the reaction Mo(CO)2* → Mo(CO)* + CO* on Si-terminated hexagonal MoSi2(10-11) was studied in harmonic transition-state theory on rev-vdW-DF2 (remark: this method missed its lab check on barriers; only an estimate, as no saddle converged), where its log10 of the backward rate constant in s⁻¹ (300 °C, per site at unit coverages) equals 10.3.

the elementary reaction chain-C6* → CCCC* + C2* on NiSi(111) (Ni/Si termination) (chain-C6: a chain of bare carbon atoms) was studied in harmonic transition-state theory on RPBE//rev-vdW-DF2 (remark: the saddle has no imaginary mode on a rigid slab; the barrier may be too low, as DFT didn't follow the whole path), where its log10 of the backward rate constant in s⁻¹ (300 °C, per site at unit coverages) equals 0.4.

Within harmonic transition-state theory on rev-vdW-DF2, the bond-breaking step BF2* → BF* + F* on boron-precovered molybdenum (321), 23.4 B nm⁻² (surface cell area 1.11 nm²) (remark: this method missed its lab check on clean surfaces' barriers; the surface itself rearranges; the layer rearranges into a lower form than its reference; the layer has a lower arrangement that the search missed; the barrier may be too high, as the path starts above the reactants' lowest state) is found to have a log10 of the backward rate constant in s⁻¹ (300 °C, per site at unit coverages) of 4.8.

the elementary step IrF6* + AlCl3* → IrF5* + AlCl3F* on Al/Ir-terminated IrAl(110) was studied in harmonic transition-state theory on rev-vdW-DF2 (remark: this method missed its lab check on barriers; only an estimate, as no saddle converged), where its log10 of the backward rate constant in s⁻¹ (300 °C, per site at unit coverages) equals -13.6.